Computed values

When B6P (R-3m) (at 600 K) is calculated with r²SCAN, the frequency ω at which the normalized cumulative κL of 100 nm grains reaches 50% is 247 1/cm and the frequency ω at which the normalized cumulative κL of 100 nm grains reaches 90% is 470 1/cm.